Calculated properties

B20 PtAl in P213 by PET-OMat-S (machine-learned potential) → G_VRH 73.90 GPa, Hill Young's modulus E_H 195.4 GPa, elastic tensor component C11 286.5 GPa, elastic tensor component C12 131.3 GPa, elastic tensor component C44 71.52 GPa, Voigt-Reuss-Hill Poisson ratio ν_VRH 0.322